Calculated properties

We ran DFT (PBEsol) on MgZn2P2 (C2/m) and found that its mean atomic volume is 17.0 Å³/atom.
We ran DFT (PBEsol) on Ag12 Mg1 Sn3 (P4/mmm, no. 123) and found that its DOS near E_F (about ±0.4 eV) is 0.305 states/eV per atom.
We ran r2SCAN meta-GGA on Ti3HfCN3 (Pm-3m) and found that its a-axis lattice constant is 4.344 Å.
When the Va_Al^{×} defect (site 2 of 2) in Al4 Mg2 O18 Si5 (Cccm, no. 66) (58-atom cell) is calculated with r2SCAN meta-GGA, the average nearest-neighbor outward relaxation at the defect site is 0.023 Å and the largest atomic shift in the host crystal is 0.214 Å.
When IrIn2O6 (Pnnm) is calculated with MACE-MPA-0 (machine-learned potential), the bulk modulus B is 82 GPa.
When the (100) surface of TaFe2Pt (I-4m2) (3.7 Å film) is calculated with r2SCAN meta-GGA, the work function Φ is 4.34 eV.
When AlSb (P42/mnm) is calculated with MACE-MPA-0 (machine-learned potential), the ΔH_f is -0.09 eV/atom. Measurements on AlSb (cubic, F-43m) find a formation enthalpy of -50.2 kJ/mol, or -0.26 eV/atom (298 K).
When the Nb_Mn defect (next to 7 Al and 5 Mn) in rhombohedral Mn5Al8 (1 in 10) is calculated with DFT (PBEsol) (remark: doubtful), the ΔE_sub is 0.58 eV.
We ran r2SCAN+rVV10 on Ba1 Ni2 Si1(11-20) (R-3m, no. 166) (12.0 Å film) and found that its work function Φ is 2.79 eV.
When Sb1 Sc1 Te1 (Pnma, no. 62) is calculated with HSE06 hybrid DFT, the theoretical direct band gap is 0.810 eV.
When Al2 B4 Fe3 Mn1 (Cm, no. 8) is calculated with r2SCAN meta-GGA, the ΔH_f is -0.32 eV/atom.
When the Ir_V defect in O6 V2 W1 (P4_2/mnm, no. 136) (1 in 8) is calculated with r2SCAN meta-GGA, the ΔE_sub is 5.12 eV.
When the (110) surface of AgHS (Ama2) (10.8 Å film) is calculated with HSE12s, the E_vac − E_CBM is 3.45 eV.
When a neutral S vacancy in Cs2Al2P2S (C2/m) (35-atom cell, from the pure elements) is calculated with HSE06 hybrid DFT, the E_f is 3.67 eV.
When IrSbTe (P213) is calculated with HSE06 hybrid DFT, the theoretical electronic band gap is 1.25 eV.
We ran PET-OMAD-S (machine-learned potential) on the Sb_Ta defect in tantalum disilicide (P3_212, no. 153) (1 in 9) and found that its ΔE_sub is 5.35 eV.
We ran HSE06 hybrid DFT on the Si_Co^{×} defect in Co1 Fe1 Hf1 Si2 (I-4m2, no. 119) (25-atom cell) and found that its DOS near E_F (about ±0.4 eV) is 0.299 states/eV per atom.
When a neutral Mo-on-W antisite (site 2 of 4) in W4MoS7Se3 (Cm) (30-atom cell) is calculated with r2SCAN+rVV10, the theoretical widest band gap in the vicinity of the Fermi level is 1.126 eV and the theoretical HOMO-LUMO energy gap ΔE_HL is 1.126 eV.
We ran optB86b-vdW+U on a two-dimensional crystal of C1 Ni1 O5 (P1, no. 1) (2 layers) (remark: doubtful: the run may have ended in a false, metastable or unconverged electronic or spin state) and found that its magnetization M is 0.29 μB per atom.
When a two-dimensional crystal of Pt5 Se7 Te3 (Cm, no. 8) (2 layers) is calculated with r2SCAN+D3(BJ) (remark: doubtful), the VBM depth below vacuum is 5.24 eV.
We ran HSE06 hybrid DFT on As2 Bi3 Ca3 P1 S3 (Cm, no. 8) and found that its average distance between S and its 6 nearest neighbours is 2.947 Å.
We ran rev-vdW-DF2 on Al4 Cr1 Pt2 (C2/m, no. 12) and found that its DOS near E_F (about ±0.4 eV) is 0.250 states/eV per atom and its largest atomic spin magnetic moment is 2.828 μB.
When barium hexafluorosilicate(110) (Fm-3m, no. 225) (9.0 Å film) is calculated with r2SCAN meta-GGA, the E_vac − E_CBM is 1.82 eV.
When the Nb_Ta defect (site 2 of 2) in Mo1 Ta3 W4 (P4/mmm, no. 123) (1 in 12) is calculated with DFT (PBEsol), the DOS near E_F (about ±0.4 eV) is 0.526 states/eV per atom.